DFT results

crystal; system; method; remark; result
clean Si(100)-p(2×2) surface with asymmetric dimers; "N atom (bonded to 2 C and Ta, and to Si of the surface; N-C 1.48 Å, N-Ta 2.47 Å, N-surface Si 1.89 Å) of intact adsorbed Ta(NMe2)5, coverage 0.85 per nm²"; HSE06 ΔSCF on r2SCAN+rVV10 geometries; "its lab check passed, but had no case like this; partly dissociated, with a bond stretched by over 18%; at best metastable, as a reacted form is lower"; core-level N 1s binding energy (from the vacuum level of the adsorbate-free surface, calibrated to one measured line) 404.80 eV
a shorted capacitor of polar (Pca21) HfO2 (001) between IrAl(110) electrodes; 8 cation planes thick, CsCl-type IrAl strained to fit the film, abrupt single-domain model, polarization counted from cubic fluorite; PBEsol with a finer k-mesh on r2SCAN+rVV10 geometries; "the same calculation in r2SCAN+rVV10 missed its lab check; sensitive to the k-mesh; includes any change in the interface's bonding"; change in the electron barrier on polarization switching (pointing away from the electrode minus toward it) 0.06 eV